Computed values

crystal, symmetry, case, method, enthalpy of formation [eV atom⁻¹]
Sn2Pb2Se2TeS, "P4/mmm, no. 123", 1 + 1 superlattice, LDA, -0.4
InAlScYN4, "Cm, no. 8", 1 + 1 superlattice, MACE-MPA-0 (machine-learned potential), -1.0